HfZr₅C [Cm, #8] was studied in LDA (remark: doubtful: it includes the strain energy of another functional's geometry), where its E_f equals -0.20 eV atom⁻¹.

SrS4 [C2/c] was studied in OFR2 (remark: doubtful: it includes the strain energy of another functional's geometry), where its E_f equals -0.76 eV atom⁻¹.

Within AM05, Sr2CaSnTe4 [P2/m] is found to have an E_f of -1.29 eV atom⁻¹.

BeCdSe2 [Pmc21] was studied in HSE06 (remark: doubtful: it includes the strain energy of another functional's geometry), where its E_f equals -0.79 eV atom⁻¹.

RbLiZnO₂ [I4̄m2, #119] was studied in PBEsol, where its E_f equals -1.56 eV atom⁻¹.

ordered Mg₀.₂₅Cd₀.₇₅Se₀.₂₅Te₀.₅S₀.₂₅ [Pm, #6] was studied in LDA, where its E_f equals -0.60 eV atom⁻¹.

Ti3S2Se4 [P-3m1] was studied in TM (remark: doubtful: it includes the strain energy of another functional's geometry), where its E_f equals -1.26 eV atom⁻¹.

AuAg₂Zn [P4/mmm, #123] was studied in rMS-RPBEl, where its E_f equals -0.11 eV atom⁻¹.

Within SevenNet-l3i5 (machine-learned potential), Mo₃Al [Cmcm, #63] is found to have an E_f of -0.10 eV atom⁻¹.

Within SCAN+rVV10, CsNa₂LaI₆ [R3, #146] is found to have an E_f of -1.81 eV atom⁻¹.

Ta₃Nb₂CN₄ [P6̄m2, #187] was studied in PBEsol, where its E_f equals -1.13 eV atom⁻¹.

ordered Cd₀.₂₅Mg₀.₇₅O [R3̄m, #166] was studied in PBEsol, where its E_f equals -2.31 eV atom⁻¹.

Within AM05, ordered GaP₀.₅As₀.₂₅Sb₀.₂₅ [P3m1, #156] (remark: doubtful: it includes the strain energy of another functional's geometry) is found to have an E_f of -0.26 eV atom⁻¹.

RhCu4Al5 [P4/m] was studied in OFR2, where its E_f equals -0.39 eV atom⁻¹.

Within MACE-MPA-0+D3(BJ) (machine-learned potential), tetragonal yttrium niobate [I4₁/a, #88] is found to have an E_f of -3.31 eV atom⁻¹.

Within RPA@r2SCAN, WC-type tantalum monocarbide [P6̄m2, #187] is found to have an E_f of -0.28 eV atom⁻¹. When TaC (Fm-3m) is measured, the formation enthalpy is -35 kcal/mol, or -0.759 eV/atom (298 K).

Hf3TaC [Pm-3m] was studied in RPA@r2SCAN, where its E_f equals -0.22 eV atom⁻¹.

Cu2HgPbS4 [I-42m] was studied in GAM, where its E_f equals -0.05 eV atom⁻¹.

Ba5SSe4 [Immm] was studied in MACE-MPA-0 (machine-learned potential), where its E_f equals -2.06 eV atom⁻¹.

Within PET-MAD-S 1.6+D3(BJ) (machine-learned potential), Rb₂SnCl₂Br₄ [C2/m, #12] is found to have an E_f of -1.68 eV atom⁻¹.

Within MACE-MPA-0 (machine-learned potential), Ti2TaCd [Fm-3m] is found to have an E_f of 0.12 eV atom⁻¹.

YPd₅Si [P4/mmm, #123] was studied in LDA+SOC (remark: doubtful: it includes the strain energy of another functional's geometry), where its E_f equals -0.83 eV atom⁻¹.

Cu₄SnSb [P4/mmm, #123] was studied in r2SCAN+SOC, where its E_f equals 0.16 eV atom⁻¹.

Within r²SCAN, ordered In₀.₇₅Ga₀.₂₅P₀.₇₅Sb₀.₂₅ [Cm, #8] is found to have an E_f of -0.29 eV atom⁻¹.